Calculated properties

At the r2SCAN+rVV10 on rev-vdW-DF2 geometries level, an ordered monolayer of the phosphonic acid C2H7O3P (R-PO(OH)2 → RPO3H* + ½ H2, R = ethyl) on clean Cu(111) single-crystal surface (3.64 molecules per nm², 1 per cell) (remark: not checked against measurements) shows a per-molecule reaction energy ΔE_r (from the uncoated surface and gaseous reactant, ΔE_r < 0 favorable) of -1.72 eV and a Φ_bare of 4.95 eV.